DFT results

crystal	case	method	remark	vacuum level with the adsorbate relative to that of the adsorbate-free surface [eV]
clean (110)-oriented InAs surface	adsorbed product of the step H2 → H* + H* (H2 dissociates at a bond to H), at a coverage of 0.64/nm²	r2SCAN on r2SCAN+rVV10 geometries	the product may have lower forms	0.01
bixbyite-phase In2O3(111) after hydroxylation, with 3.4 OH/nm² in bridging positions	adsorbed product of the step OH* + HCOOH → O2CH* + H2O, at a coverage of 0.56/nm²	r2SCAN on r2SCAN+rVV10 geometries	the product may have lower forms	0.17
hydroxylated α-cristobalite SiO2(101) (single silanols, 4.9 OH/nm²)	adsorbed product of the step O-VOCl2* + H2O → O-VCl2(OH)2* (earlier: VOCl3 binds at O-H and loses Cl as HCl), at a coverage of 0.61/nm²	r2SCAN on r2SCAN+rVV10 geometries	the product may have lower forms	0.16
fluorinated wurtzite ZnO(10-10) with 11.9 F per nm²	reacted hexafluoroacetylacetone (enol) (split into C5HF6O2 (on Zn) and H (on O)), at a coverage of 0.75/nm²	r2SCAN on r2SCAN+rVV10 geometries	the surface is metastable, as it has a lower form; other products may be lower	-0.34
hydroxylated α-Al2O3(1-102) surface with 4.1 terminal and 4.1 bridging OH groups per nm²	reacted SiH2Cl2 (split into ClH2Si (on O) and Cl (on Al)), at a coverage of 0.82/nm²	r2SCAN on r2SCAN+rVV10 geometries	other products may be lower	-0.10
bare hexagonal La2O3(0001)	intact adsorbed HfCl4, coverage 0.83 per nm²	r2SCAN on r2SCAN+rVV10 geometries	-	0.98
β-Si3N4(0001) slab terminated by 6.0 OH and 6.0 NH per square nanometer of surface	intact adsorbed BF3, at a coverage of 0.67/nm²	r2SCAN on r2SCAN+rVV10 geometries	the surface is metastable, as it has a lower form; a bond of the surface opens	0.33
bare TiO2 anatase (101) surface	intact adsorbed TaCl5, at a coverage of 0.86/nm²	r2SCAN on r2SCAN+rVV10 geometries	-	0.71
H-terminated Si0.5Ge0.5(100)-(2×1) (one H per dimer atom)	reacted tBuOH (split into C4H9O (on Si) and H (on Ge)), at a coverage of 0.82/nm²	r2SCAN on r2SCAN+rVV10 geometries	one random arrangement of the alloy; other products may be lower	-0.40
aminated monoclinic HfO2(001), with 3.8 bridging NH2 and 3.8 bridging OH per nm²	reacted HCOOH (split into CHO2 (on Hf) and H (on N)), coverage 0.95 per nm²	r2SCAN on r2SCAN+rVV10 geometries	the surface is metastable, as it has a lower form; other products may be lower	-0.49
a-Ta2O5 (4.7 OH/nm²)	reacted SiMe3Cl (split into C3H9Si (on O) and Cl (with no bond to the surface)), at a coverage of 0.79/nm²	r2SCAN on r2SCAN+rVV10 geometries	one small patch, and a learned potential made the glass; the surface is metastable, as it has a lower form; other products may be lower	1.01
clean (10-10)-oriented AlN surface	intact adsorbed N2O, at a coverage of 1.08/nm²	r2SCAN on r2SCAN+rVV10 geometries	-	0.92